{"formula": "(11-20) InGaS3 surface", "sg": "R3c", "case": "film thickness 6.4 Å", "xc": "PBE0@PBE", "conduction band minimum below the vacuum level [eV]": 4.45}
{"formula": "Pd2TeSeS2", "sg": "P21", "xc": "DFT-PBEsol", "ρ [g/cm^3]": 6.495, "average distance from each atom to its closest neighbor [Å]": 2.336, "lattice constant a [Å]": 5.766, "unit-cell parameter b [Å]": 7.323, "unit-cell parameter c [Å]": 5.855, "∠(a, c) of the conventional cell [deg]": 90.41}
{"formula": "(010) Ge3Si6C surface", "sg": "Cm", "case": "film thickness 7.5 Å", "xc": "DFT-PBEsol", "average distance from each atom to its closest neighbor [Å]": 2.195, "height difference between the highest and lowest nuclei in the film [Å]": 6.369, "minimum nearest-neighbour distance [Å]": 1.904}
{"formula": "Mg6CdZnO8", "sg": "P2/m", "xc": "DFT-PBEsol", "compression modulus [GPa]": 160}